Calculated properties

[r2SCAN with half a core hole] InGaZnO4 with an amorphous structure, O atom (of a hydroxyl; neighbours Zn at 1.98 Å (which has 4 O), In at 2.20 Å (6 O), In at 2.46 Å (6 O); H at 0.980 Å; 0.98 Å from the defect) at interstitial H (charge +1; as a hydroxyl; nearest metals Zn at 2.4 Å, In at 2.7 Å, In at 2.9 Å, Zn at 2.9 Å and In at 2.9 Å), 1 eV broadening, energy scale calibrated to ZnO's measured peak (remark: such values missed their lab check; a learned potential made the glass; includes a lasting rearrangement of the glass): onset of the O K-edge absorption (where the cross-section reaches 0.25 Mb) = 533.62 eV, centroid of the O K-edge absorption (over 528 to 548 eV) = 539.88 eV, peak energy of the O K-edge absorption (1st of 2 peaks) = 539.4 eV, peak energy of the O K-edge absorption (2nd of 2 peaks) = 547.0 eV
[r2SCAN with half a core hole] amorphous indium zinc oxide with an atomic In:Zn ratio of 1:1, O atom (neighbours Zn at 1.96 Å (which has 4 O), In at 2.12 Å (5 O), In at 2.13 Å (5 O), In at 2.23 Å (5 O); 3.53 Å from the defect) at an O vacancy (charge +2; the missing O was bonded to 4 In; nearest metals In at 1.8 Å, In at 2.3 Å, In at 2.7 Å, In at 2.7 Å and In at 3.4 Å), 1 eV broadening, energy scale calibrated to ZnO's measured peak (remark: such values missed their lab check; a learned potential made the glass; the structure isn't a minimum in HSE06; includes a lasting rearrangement of the glass): onset of the O K-edge absorption (where the cross-section reaches 0.25 Mb) = 531.80 eV, centroid of the O K-edge absorption (over 528 to 548 eV) = 538.64 eV, peak energy of the O K-edge absorption (1st of 2 peaks) = 533.6 eV, peak energy of the O K-edge absorption (2nd of 2 peaks) = 538.5 eV
[LAK with a full core hole on r2SCAN geometries] amorphous In-Ga-Zn oxide (In:Ga:Zn = 1:1:4), O atom (neighbours Ga at 1.82 Å (which has 4 O), Zn at 1.89 Å (4 O), Zn at 1.94 Å (4 O)), defect-free, quenched sample 4, 1 eV broadening, energy scale calibrated to ZnO's measured peak (remark: such values missed their lab check; a learned potential made the glass): onset of the O K-edge absorption (where the cross-section reaches 0.25 Mb) = 532.06 eV, centroid of the O K-edge absorption (over 528 to 548 eV) = 538.73 eV, peak energy of the O K-edge absorption (1st of 2 peaks) = 536.6 eV, peak energy of the O K-edge absorption (2nd of 2 peaks) = 539.1 eV
[r2SCAN with a full core hole] Ga2O3 with an amorphous structure, O atom (neighbours Ga at 1.89 Å (which has 5 O), Ga at 2.05 Å (5 O), Ga at 2.07 Å (4 O), Ga at 2.16 Å (5 O); 3.45 Å from the defect) at an O vacancy (charge +2; the missing O was bonded to 3 Ga; nearest metals Ga at 2.4 Å, Ga at 2.5 Å, Ga at 2.6 Å, Ga at 3.5 Å and Ga at 3.5 Å), 1 eV broadening, energy scale calibrated to ZnO's measured peak (remark: such values missed their lab check; a learned potential made the glass; includes a lasting rearrangement of the glass): onset of the O K-edge absorption (where the cross-section reaches 0.25 Mb) = 532.20 eV, centroid of the O K-edge absorption (over 528 to 548 eV) = 538.92 eV, peak energy of the O K-edge absorption (1st of 3 peaks) = 534.1 eV, peak energy of the O K-edge absorption (2nd of 3 peaks) = 537.3 eV, peak energy of the O K-edge absorption (3rd of 3 peaks) = 540.9 eV
[LAK with a full core hole on r2SCAN geometries] amorphous In-Ga-Zn-O (In:Ga:Zn = 1:3:2), O atom (neighbours Zn at 1.93 Å (which has 5 O), In at 2.10 Å (6 O), In at 2.12 Å (6 O)), defect-free, quenched sample 3, 1 eV broadening, energy scale calibrated to ZnO's measured peak (remark: such values missed their lab check; a learned potential made the glass): onset of the O K-edge absorption (where the cross-section reaches 0.25 Mb) = 531.19 eV, centroid of the O K-edge absorption (over 528 to 548 eV) = 538.16 eV, peak energy of the O K-edge absorption (1st of 4 peaks) = 532.8 eV, peak energy of the O K-edge absorption (2nd of 4 peaks) = 536.9 eV, peak energy of the O K-edge absorption (3rd of 4 peaks) = 539.8 eV, peak energy of the O K-edge absorption (4th of 4 peaks) = 543.4 eV
[r2SCAN with half a core hole] amorphous In-Ga-Zn-O (In:Ga:Zn = 4:2:3), random O atom, defect-free (remark: such values missed their lab check; a learned potential made the glass): onset of the O K-edge absorption (where the cross-section reaches 0.25 Mb, with 1 eV broadening, calibrated to ZnO's measured peak, mean over the 3 sites where it's bonded to 3 In and 1 Zn) = 531.35 eV, onset of the O K-edge absorption (where the cross-section reaches 0.25 Mb, with 1 eV broadening, calibrated to ZnO's measured peak, mean over the 4 sites where it's bonded to 1 In and 2 Ga) = 532.38 eV, onset of the O K-edge absorption (where the cross-section reaches 0.25 Mb, with 1 eV broadening, calibrated to ZnO's measured peak, mean over the 6 sites where it's bonded to 1 In, 1 Ga and 1 Zn) = 531.73 eV, centroid of the O K-edge absorption (over 528 to 548 eV, with 1 eV broadening, calibrated to ZnO's measured peak, mean over 32 sites) = 538.77 eV, centroid of the O K-edge absorption (over 528 to 548 eV, with 1 eV broadening, calibrated to ZnO's measured peak, lowest of 32 sites) = 538.33 eV, centroid of the O K-edge absorption (over 528 to 548 eV, with 1 eV broadening, calibrated to ZnO's measured peak, highest of 32 sites) = 539.45 eV
[LAK with a full core hole on r2SCAN geometries] amorphous In-Ga-Zn-O (In:Ga:Zn = 1:3:6), O atom (neighbours Zn at 1.90 Å (which has 4 O), Zn at 1.91 Å (4 O), In at 2.00 Å (4 O); 3.73 Å from the defect) at an O vacancy (charge +2; the missing O was bonded to 1 Ga and 2 Zn; nearest metals Ga at 1.8 Å, Zn at 2.6 Å, Zn at 3.0 Å, Zn at 3.3 Å and Zn at 3.5 Å), 1 eV broadening, energy scale calibrated to ZnO's measured peak (remark: such values missed their lab check; a learned potential made the glass; includes a lasting rearrangement of the glass): onset of the O K-edge absorption (where the cross-section reaches 0.25 Mb) = 531.25 eV, centroid of the O K-edge absorption (over 528 to 548 eV) = 538.32 eV, peak energy of the O K-edge absorption (1st of 3 peaks) = 536.9 eV, peak energy of the O K-edge absorption (2nd of 3 peaks) = 543.6 eV, peak energy of the O K-edge absorption (3rd of 3 peaks) = 546.2 eV
[r2SCAN with half a core hole] amorphous In-Ga-Zn-O (In:Ga:Zn = 2:1:1), mean spectrum of 8 random O atoms, defect-free, quenched sample 2, 1 eV broadening, energy scale calibrated to ZnO's measured peak (remark: such values missed their lab check; a learned potential made the glass): onset of the O K-edge absorption (where the cross-section reaches 0.25 Mb) = 531.65 eV, centroid of the O K-edge absorption (over 528 to 548 eV) = 538.78 eV, peak energy of the O K-edge absorption (1st of 2 peaks) = 534.9 eV, peak energy of the O K-edge absorption (2nd of 2 peaks) = 538.0 eV
[r2SCAN with half a core hole] amorphous indium gallium oxide with an atomic In:Ga ratio of 1:1, O atom (of a hydroxyl; neighbours In at 2.26 Å (which has 6 O), In at 2.28 Å (5 O), In at 2.33 Å (6 O); H at 0.980 Å; 0.98 Å from the defect) at interstitial H (charge +1; as a hydroxyl; nearest metals In at 2.7 Å, In at 2.7 Å, Ga at 2.8 Å, In at 2.8 Å and In at 2.9 Å), 1 eV broadening, energy scale calibrated to ZnO's measured peak (remark: such values missed their lab check; a learned potential made the glass; includes a lasting rearrangement of the glass): onset of the O K-edge absorption (where the cross-section reaches 0.25 Mb) = 533.41 eV, centroid of the O K-edge absorption (over 528 to 548 eV) = 539.59 eV, peak energy of the O K-edge absorption (1st of 2 peaks) = 534.9 eV, peak energy of the O K-edge absorption (2nd of 2 peaks) = 540.2 eV
[r2SCAN with a full core hole] amorphous In-Ga-Zn-O (In:Ga:Zn = 1:1:2), O atom (neighbours Ga at 1.86 Å (which has 4 O), Zn at 2.09 Å (3 O), In at 2.12 Å (6 O), Zn at 2.13 Å (4 O); 3.5 Å from the defect) at an O vacancy (charge 0; the missing O was bonded to 3 In and 1 Zn; nearest metals In at 1.8 Å, Zn at 1.8 Å, In at 2.2 Å, In at 2.9 Å and Zn at 3.7 Å), 1 eV broadening, energy scale calibrated to ZnO's measured peak (remark: such values missed their lab check; a learned potential made the glass): onset of the O K-edge absorption (where the cross-section reaches 0.25 Mb) = 532.62 eV, centroid of the O K-edge absorption (over 528 to 548 eV) = 538.34 eV, peak energy of the O K-edge absorption (1st of 2 peaks) = 534.4 eV, peak energy of the O K-edge absorption (2nd of 2 peaks) = 536.1 eV
[r2SCAN with half a core hole] amorphous In-Ga-Zn-O (In:Ga:Zn = 2:1:2), O atom (of those within 4 Å) whose 1s level changes most at an O vacancy (charge +2) (remark: such values missed their lab check; a learned potential made the glass; some sites include a lasting rearrangement of the glass): onset of the O K-edge absorption (where the cross-section reaches 0.25 Mb, with 1 eV broadening, calibrated to ZnO's measured peak, mean over 16 sites) = 531.47 eV, onset of the O K-edge absorption (where the cross-section reaches 0.25 Mb, with 1 eV broadening, calibrated to ZnO's measured peak, lowest of 16 sites) = 530.07 eV, onset of the O K-edge absorption (where the cross-section reaches 0.25 Mb, with 1 eV broadening, calibrated to ZnO's measured peak, highest of 16 sites) = 532.50 eV, scatter (1σ) of the onset of the O K-edge absorption (over 16 sites) = 0.63 eV, centroid of the O K-edge absorption (over 528 to 548 eV, with 1 eV broadening, calibrated to ZnO's measured peak, mean over 16 sites) = 538.60 eV, centroid of the O K-edge absorption (over 528 to 548 eV, with 1 eV broadening, calibrated to ZnO's measured peak, lowest of 16 sites) = 538.17 eV
[r2SCAN with a full core hole] amorphous indium zinc oxide with an atomic In:Zn ratio of 1:3, O atom (neighbours Zn at 1.87 Å (which has 3 O), Zn at 2.00 Å (5 O), Zn at 2.01 Å (4 O), In at 2.26 Å (6 O); 3.16 Å from the defect) at an O vacancy (charge 0; the missing O was bonded to 1 In and 3 Zn; nearest metals Zn at 1.7 Å, Zn at 1.8 Å, In at 2.0 Å, Zn at 2.4 Å and In at 3.3 Å), 1 eV broadening, energy scale calibrated to ZnO's measured peak (remark: such values missed their lab check; a learned potential made the glass): onset of the O K-edge absorption (where the cross-section reaches 0.25 Mb) = 531.68 eV, centroid of the O K-edge absorption (over 528 to 548 eV) = 538.70 eV, peak energy of the O K-edge absorption (1st of 3 peaks) = 534.0 eV, peak energy of the O K-edge absorption (2nd of 3 peaks) = 536.5 eV, peak energy of the O K-edge absorption (3rd of 3 peaks) = 539.8 eV
[r2SCAN with a full core hole] amorphous In-Ga-Zn oxide (In:Ga:Zn = 4:1:1), O atom (neighbours Ga at 1.81 Å (which has 4 O), In at 2.18 Å (6 O), In at 2.20 Å (5 O); 2.52 Å from the defect) at an O vacancy (charge +2; the missing O was bonded to 3 In and 1 Ga; nearest metals In at 2.2 Å, Ga at 2.2 Å, In at 2.4 Å, In at 2.7 Å and Zn at 3.0 Å), 1 eV broadening, energy scale calibrated to ZnO's measured peak (remark: such values missed their lab check; a learned potential made the glass; includes a lasting rearrangement of the glass): onset of the O K-edge absorption (where the cross-section reaches 0.25 Mb) = 531.39 eV, centroid of the O K-edge absorption (over 528 to 548 eV) = 538.21 eV, peak energy of the O K-edge absorption (1st of 3 peaks) = 533.2 eV, peak energy of the O K-edge absorption (2nd of 3 peaks) = 538.9 eV, peak energy of the O K-edge absorption (3rd of 3 peaks) = 546.3 eV
[r2SCAN with half a core hole] amorphous indium gallium oxide with an atomic In:Ga ratio of 3:1, O atom (neighbours Ga at 1.92 Å (which has 5 O), Ga at 1.95 Å (5 O), In at 2.11 Å (5 O)), defect-free, quenched sample 1, 1 eV broadening, energy scale calibrated to ZnO's measured peak (remark: such values missed their lab check; a learned potential made the glass): onset of the O K-edge absorption (where the cross-section reaches 0.25 Mb) = 531.52 eV, centroid of the O K-edge absorption (over 528 to 548 eV) = 539.15 eV, peak energy of the O K-edge absorption (1st of 3 peaks) = 534.5 eV, peak energy of the O K-edge absorption (2nd of 3 peaks) = 537.4 eV, peak energy of the O K-edge absorption (3rd of 3 peaks) = 540.4 eV
[LAK with a full core hole on r2SCAN geometries] amorphous In-Ga-Zn-O (In:Ga:Zn = 10:1:1), O atom (neighbours Ga at 1.92 Å (which has 5 O), In at 2.05 Å (5 O), In at 2.13 Å (5 O)), defect-free, quenched sample 2, 1 eV broadening, energy scale calibrated to ZnO's measured peak (remark: such values missed their lab check; a learned potential made the glass): onset of the O K-edge absorption (where the cross-section reaches 0.25 Mb) = 531.48 eV, centroid of the O K-edge absorption (over 528 to 548 eV) = 538.57 eV, peak energy of the O K-edge absorption (1st of 4 peaks) = 534.0 eV, peak energy of the O K-edge absorption (2nd of 4 peaks) = 536.9 eV, peak energy of the O K-edge absorption (3rd of 4 peaks) = 540.5 eV, peak energy of the O K-edge absorption (4th of 4 peaks) = 546.1 eV
[r2SCAN with half a core hole] amorphous In-Ga-Zn-O (In:Ga:Zn = 3:1:1), O atom (neighbours In at 2.01 Å (which has 5 O), In at 2.07 Å (5 O), In at 2.08 Å (6 O); 2.83 Å from the defect) at an O vacancy (charge 0; the missing O was bonded to 3 In; nearest metals In at 1.7 Å, In at 1.8 Å, In at 2.2 Å, In at 3.2 Å and Ga at 3.6 Å), 1 eV broadening, energy scale calibrated to ZnO's measured peak (remark: such values missed their lab check; a learned potential made the glass): onset of the O K-edge absorption (where the cross-section reaches 0.25 Mb) = 530.82 eV, centroid of the O K-edge absorption (over 528 to 548 eV) = 538.77 eV, peak energy of the O K-edge absorption (1st of 3 peaks) = 533.2 eV, peak energy of the O K-edge absorption (2nd of 3 peaks) = 535.4 eV, peak energy of the O K-edge absorption (3rd of 3 peaks) = 539.9 eV
[r2SCAN with half a core hole] In2O3 with an amorphous structure, O atom (neighbours In at 2.04 Å (which has 5 O), In at 2.05 Å (5 O), In at 2.14 Å (5 O)), defect-free, quenched sample 2, 1 eV broadening, energy scale calibrated to ZnO's measured peak (remark: such values missed their lab check; a learned potential made the glass): onset of the O K-edge absorption (where the cross-section reaches 0.25 Mb) = 531.24 eV, centroid of the O K-edge absorption (over 528 to 548 eV) = 538.27 eV, peak energy of the O K-edge absorption (1st of 3 peaks) = 533.1 eV, peak energy of the O K-edge absorption (2nd of 3 peaks) = 536.5 eV, peak energy of the O K-edge absorption (3rd of 3 peaks) = 539.7 eV